HSE03 predicts that a hexagonal Ti2SnN(11-20) slab in P6_3/mmc (7.8 Å film) (remark: doubtful: it includes the strain energy of another functional's geometry) has a surface energy of 1.51 J/m2.

PET-OMAD-S+D3(BJ) (machine-learned potential) predicts that a (100)-oriented surface of tetragonal Ba2YTaO6 (barium yttrium tantalate) in I4/m (11.8 Å film) has a surface energy of 1.56 J/m2.

hybrid DFT (HSE06) predicts that a tetragonal Zr2N2O(100) slab in I4/mmm (10.0 Å film) has a surface energy of 1.11 J/m2.

DFT-PBEsol predicts that a rhombohedral Ba2Pt6AlP(11-20) slab in R-3m (9.8 Å film) has a surface energy of 1.17 J/m2.

hybrid DFT (HSE06) predicts that a trigonal Sr2CN2F2(11-20) slab in P-3m1 (6.0 Å film) has a surface energy of 0.57 J/m2.

MACE-MPA-0 (machine-learned potential) predicts that a tetragonal Ti3Pd2(110) slab in P4/mmm (6.0 Å film) has a surface energy of 1.71 J/m2.

DFT-PBEsol predicts that a monoclinic BaAu2Al3(110) slab in C2/m (4.2 Å film) has a surface energy of 0.91 J/m2.

PET-OMat-S (machine-learned potential) gives a tetragonal CaGa2Al2(100) slab in P4/nmm (4.3 Å film) a surface energy of 0.71 J/m2.

PET-OMat-S (machine-learned potential) gives a tetragonal ZrCo4P2(001) slab in P4_2/mnm (5.2 Å film) a surface energy of 2.24 J/m2.

hybrid DFT (HSE06) predicts that the (010) surface of AuSn3Sb in P21/c (6.7 Å film) (remark: doubtful: it includes the strain energy of another functional's geometry) has a surface energy of 0.33 J/m2.

DFT (r2SCAN) predicts that an orthorhombic Hf2NiC(110) slab in Cmcm (6.5 Å film) has a surface energy of 2.69 J/m2.

r2SCAN+D3(BJ) predicts that a monoclinic Ga4AlAs5(010) slab in Cm (6.0 Å film) (remark: doubtful: it includes the strain energy of another functional's geometry) has a surface energy of 0.93 J/m2.

DFT (r2SCAN) predicts that a hexagonal KSrSb(10-10) slab in P6_3/mmc (20.0 Å film) has a surface energy of 0.92 J/m2.

PET-OMat-S (machine-learned potential) predicts that a rhombohedral Pd3Se2(0001) slab in R32 (7.8 Å film) has a surface energy of 0.85 J/m2.

HSEsol gives a rhombohedral In5Sn(10-10) slab in R32 (4.9 Å film) (remark: doubtful: it includes the strain energy of another functional's geometry) a surface energy of 0.47 J/m2.

DFT-PBEsol gives an orthorhombic RuGa2(001) slab in Fddd (13.0 Å film) a surface energy of 1.90 J/m2.

r2SCAN+rVV10 gives an orthorhombic Ca3Al2Si2(010) slab in Immm (8.9 Å film) a surface energy of 1.10 J/m2.

DFT-PBEsol predicts that the (11-20) surface of Hf2TiNbN4 in R3m (4.7 Å film) has a surface energy of 2.88 J/m2.

r2SCAN+rVV10 predicts that the (100) surface of Ti2Co3Al in Cmmm (8.2 Å film) (remark: doubtful: it includes the strain energy of another functional's geometry) has a surface energy of 2.64 J/m2.

hybrid DFT (HSE06) predicts that a hexagonal La2RuIr3(10-10) slab in P6_3/mmc (4.7 Å film) (remark: doubtful: it includes the strain energy of another functional's geometry) has a surface energy of 1.60 J/m2.

r2SCAN+rVV10 predicts that an orthorhombic KInS(001) slab in Cmcm (6.0 Å film) has a surface energy of 0.32 J/m2.

PET-MAD-S 1.6 (machine-learned potential) predicts that a tetragonal CdSn4Se5(100) slab in I4/m (18.6 Å film) has a surface energy of 0.26 J/m2.

PET-MAD-S 1.6 (machine-learned potential) gives the (110) surface of Y5PdAl4 in P4/mmm (10.0 Å film) a surface energy of 1.18 J/m2.

SevenNet-0+D3(BJ) (machine-learned potential) gives a beta-RbCO2(010) slab (22.6 Å film) a surface energy of 1.22 J/m2.